Calculations on a Ga atom (bonded to 4 O; 3.42 Å from the defect) at an O vacancy (charge +2; the missing O was bonded to 3 In and 1 Ga; nearest metals In at 2.2 Å, Ga at 2.4 Å, In at 2.4 Å, In at 2.6 Å and Ga at 3.4 Å) in am-InGaZnO4 with r2SCAN (remark: such values missed their lab check; a learned potential made the glass) yield a C_Q(⁷¹Ga) of 18.8 MHz and a quadrupole asymmetry parameter η of 0.29.